First-principles data

r²SCAN run on a-InGaZnO₄ (low density, 5.24 g/cc), Zn atom (bonded to 4 O; 2.82 Å from the defect) at interstitial H (charge -1; as a hydroxyl; nearest metals In at 2.4 Å, In at 2.5 Å, Zn at 2.6 Å, Zn at 2.8 Å and Ga at 3.1 Å) (remark: such values missed their lab check; a learned potential made the glass; metals trap two of the electrons, and in HSE06 such forms are almost never as stable as charge +1; includes a lasting rearrangement of the glass) finished: electric quadrupole interaction constant C_Q(⁶⁷Zn) = 19.3 MHz, asymmetry ηQ of the quadrupole coupling tensor = 0.47
rev-vdW-DF2//r2SCAN+rVV10 run on O₃ on a-SiO₂ with 2.1 Me3SiO and 2.1 OH per nm², coverage 0.69 per nm², reacted: CH3O3 (with CH3 from the surface, on Si) (remark: not checked against measurements; one small patch, and a learned potential made the glass; the surface is metastable, as it has a lower form; other products may be lower) finished: reactive adsorption energy E_ads vs. gas-phase adsorbate (more negative = stronger binding) = -2.75 eV
LDA on r2SCAN+rVV10 geometries run on free-standing (111) slab of monoclinic (P21/c) HfO₂ with 5 cation layers, with 4 H2O taken up on each face per 49 Å² cell (remark: the same calculation in r2SCAN+rVV10 missed its lab check) finished: E_surf (mean of both faces, relative to the crystal and free H2O at 0 K) = -0.53 J/m², integral adsorption energy per H₂O, starting from the uncovered film (negative for exothermic uptake) = -1.651 eV
transition-state theory on optB88-vdW//r2SCAN+rVV10 run on clean Ru(0001) surface, H2 adsorbed on a full inhibitor layer of methanesulfonic acid (bound by MeSO3H → CH3SO3* + ½ H2; 5.7 per nm²), 1.57 nm² cell (remark: r2SCAN+rVV10 missed its lab check on layers' densities and losses; the reference surface relaxed to a lower form) finished: kB T² d ln k_des/dT for molecular desorption at 250 °C = 0.46 eV, log10 of the rate coefficient for molecular desorption in s⁻¹ at 150 °C = 9.3, log10 of the rate coefficient for molecular desorption in s⁻¹ at 250 °C = 10.4, log10 of the rate coefficient for molecular desorption in s⁻¹ at 350 °C = 11.1, log10 of the rate coefficient for molecular desorption in s⁻¹ at 450 °C = 11.6